Simulation summary

- Th₂Rh₁₂As₇ (space group P-3): r²SCAN shear modulus of elasticity 58 GPa, Young's modulus (Y) 157 GPa
- Ac2SbAs (space group P63/mmc): r2SCAN+rVV10 calculated density 7.44 g/cm3, E_coh 4.94 eV per atom
- La8RuTa7O31N (space group P1): r²SCAN mean atomic volume 13.7 Å^3/atom
- SnSi₂O₆(11-2) (space group C2/c): r²SCAN (remark: may be polar) surface energy per unit area 1.49 J/m^2
- Ca₇CuZn₈O₁₆(010) (space group Pmn2₁): PBEsol ionization energy 5.88 eV
- Yb₅Te₄S (space group R-3m): r2SCAN+rVV10 compression modulus 49 GPa
- cadmium metaarsenate (space group P-31m), neutral oxygen vacancy: HSE06 change in net spin moment caused by a single vacancy 0.00 μB
- Nb4Al4Si4C11 (space group P3m1): r²SCAN formation enthalpy -0.33 eV per atom
- Ni₁₁RuP₄ (space group P1), non-spin-polarized: r²SCAN calculated density 8.29 g/cm3, E_coh 4.85 eV per atom, density of states at the Fermi level 0.596 per eV per atom
- La₂CuN₃(110) (space group Immm): r2SCAN+rVV10 surface energy per unit area 1.21 J/m^2
- Ta₃Ir₁₂Ge₂ (space group P2₁/m): r²SCAN net magnetic moment μ 0.00 μB/atom
- CaAs₂O₆ (space group P-31m): r2SCAN+rVV10 formation enthalpy -2.00 eV per atom